According to DFT-r2SCAN, the (001) surface of RbSm(CO3)2 in C2/c (ending in O over O and O) (remark: 4f levels left out) has a height of occupied surface states above the valence-band maximum (VBM) of 0.20 eV and a tensile surface stress τ averaged over in-plane directions of 1.2 N/m.
According to DFT-r2SCAN, the (01-12) surface of indium(III) fluoride (InF3) in R-3c, No. 167 (terminated by a half layer of F, with F and In beneath) has a height of occupied surface states above the valence-band maximum (VBM) of 1.83 eV and a tensile surface stress τ averaged over in-plane directions of 0.2 N/m.
At the DFT-r2SCAN level, the (110) surface of CdSiN2 in Pna21 (ending in CdN over Cd) shows a height of occupied surface states above the valence-band maximum (VBM) of 0.40 eV, a surface LUMO depth below the bulk conduction band minimum of 0.37 eV and a tensile surface stress τ averaged over in-plane directions of 1.0 N/m.
At the DFT-r2SCAN level, the (10-11) surface of WO3 in R-3c (ending in half a plane of O over O and W) shows a height of occupied surface states above the valence-band maximum (VBM) of 0.19 eV and a tensile surface stress τ averaged over in-plane directions of -1.2 N/m.
According to r2SCAN+rVV10, the (100) surface of C10H20CaN2O8S2 in P-1 (ending in O over H (out of OH), half a plane of H, S, C, H, O (out of OH), 2 H, O, C and H) has a height of occupied surface states above the valence-band maximum (VBM) of 0.89 eV and a tensile surface stress τ averaged over in-plane directions of 0.2 N/m.
At the DFT-r2SCAN level, the (010) surface of Zn3CdO4 in Pmn21, No. 31 (Zn2O2-terminated, with O beneath) shows a height of occupied surface states above the valence-band maximum (VBM) of 0.39 eV and a tensile surface stress τ averaged over in-plane directions of -1.5 N/m.
At the r2SCAN+U level, the (010) surface of VTiO4 in Cm, No. 8 (VTiO4-terminated, with VTiO4 beneath) shows a height of occupied surface states above the valence-band maximum (VBM) of 0.70 eV and a tensile surface stress τ averaged over in-plane directions of 0.6 N/m.
According to DFT-r2SCAN, the (100) surface of MgTi2O10P2 in P21/c, No. 14 (terminated by a half layer of Mg, with O beneath) has a height of occupied surface states above the valence-band maximum (VBM) of 0.90 eV, a surface LUMO depth below the bulk conduction band minimum of 0.16 eV and a tensile surface stress τ averaged over in-plane directions of 0.8 N/m.
At the DFT-r2SCAN level, the (001) surface of Zn2Ba2B6O13 in P-1, No. 2 (Zn-terminated, with 2 O beneath) shows a height of occupied surface states above the valence-band maximum (VBM) of 0.28 eV and a tensile surface stress τ averaged over in-plane directions of -0.3 N/m.
According to r2SCAN+rVV10, the (-112) surface of Sb16Se21S3 in P-1, No. 2 (Se3S-terminated, with Sb8Se6 beneath) has a height of occupied surface states above the valence-band maximum (VBM) of 0.12 eV, a surface LUMO depth below the bulk conduction band minimum of 0.14 eV and a tensile surface stress τ averaged over in-plane directions of 0.1 N/m.
According to r2SCAN+rVV10, the (101) surface of CaCl2 in P42/mnm (ending in Cl over Ca) has a height of occupied surface states above the valence-band maximum (VBM) of 0.23 eV and a tensile surface stress τ averaged over in-plane directions of 0.4 N/m.
At the DFT-r2SCAN level, the (001) surface of Na5Al3F14 in P4/mnc (ending in half a plane of Na over F) shows a height of occupied surface states above the valence-band maximum (VBM) of 0.19 eV and a tensile surface stress τ averaged over in-plane directions of -0.4 N/m.